zinc-blende gallium monoarsenide [F-43m, No. 216], Sn incorporated on the As sublattice, charge 0, spin 1/2, about C1 symmetry, nucleus: Sn with 4 Ga at 2.54 to 2.65 Å, part of the defect and with the most spin | hybrid DFT (HSE06) (remark: probably depends on the cell's size; sensitive to the k-mesh; rough, as it's sensitive to the k-mesh; the isotropic part lacks core polarization) | tin-119 hyperfine tensor eigenvalue with the smallest absolute value: -294 MHz | intermediate-magnitude principal value of the ¹¹⁹Sn hyperfine tensor: 422 MHz | principal ¹¹⁹Sn hyperfine coupling constant of largest magnitude: 427 MHz
TaN (tantalum(III) nitride) [Fm-3m, No. 225], free-standing (100) nanofilm (thickness 2.2 nm), 10-layer slab at 300 K, current in the [011] direction | PBEsol + non-self-consistent spin-orbit coupling on rescaled r2SCAN geometries (remark: not checked against measurements) | ballistic conductance per unit width: 32.1 G₀/nm | ballistic conductance normalised to cross-sectional area: 1.14 ×10¹⁵ S/m² | ballistic conductance per unit area normalised by its bulk value: 0.721 | ratio of electrical conductivity to that of the bulk for a common constant relaxation time: 0.553
SiH4 adsorbate on the Si-terminated (011) surface of IrSi (axis setting b < a < c) precovered with 8.9 Cl atoms per nm², in-plane cell area 1.57 nm² | rev-vdW-DF2 (remark: this method missed its lab check on clean surfaces; an adsorbed state may be short-lived) | shift in adsorption energy vs. the clean surface (positive if weaker): 0.05 eV
splitting of surface-bound SiH2I2 into surface-bound SiH2I and one iodine adatom on the Si termination of C54-TiSi2(111) precovered with CH3 at an areal density of 10.3 nm⁻², in-plane cell area 1.36 nm² | rev-vdW-DF2 (remark: this method missed its lab check on clean surfaces' barriers; the layer has a lower arrangement that the search missed; the surface itself rearranges; counts from the reactant's rearranged layer; may include a further rebuilding of the surface; the barrier may be too low, as DFT didn't follow the whole path) | transition-state level on the energy profile, with the gas-phase reactant as zero: 1.31 eV